Calculated properties

DD-RSH-CAM predicts that Gd at the B position (Gd_B) in hexagonal boron nitride has a d_min(Gd–N), q = +2 of 2.22 Å, a displacement of Gd from the lattice site in charge state +2 of 1.40 Å, a d_min(Gd–N), q = +1 of 2.13 Å, a displacement of Gd from the lattice site in charge state +1 of 1.28 Å, a d_min(Gd–N), q = 0 of 2.11 Å and a displacement of Gd from the lattice site in charge state 0 of 1.06 Å.
hybrid DFT (HSE06) predicts that Gd at the Si position (Gd_Si) in β-silicon nitride (remark: this charge state isn't settled) has a d_min(Gd–N), q = +1 of 2.24 Å, a displacement of Gd from the lattice site in charge state +1 of 2.17 Å, a d_min(Gd–N), q = 0 of 2.22 Å, a displacement of Gd from the lattice site in charge state 0 of 2.17 Å, a d_min(Gd–N), q = -1 of 2.12 Å and a displacement of Gd from the lattice site in charge state -1 of 0.18 Å.
DD-RSH-CAM predicts that Gd at the Ga position (Gd_Ga) in wurtzite gallium nitride has a d_min(Gd–N), q = 0 of 2.17 Å and a displacement of Gd from the lattice site in charge state 0 of 0.03 Å.